First-principles data

- YNi2Al3 (P6/mmm), neutral Y vacancy (6-fold site), 36-atom cell: r²SCAN+SOC density of states within about 0.4 eV of the Fermi level 0.426 states/eV per atom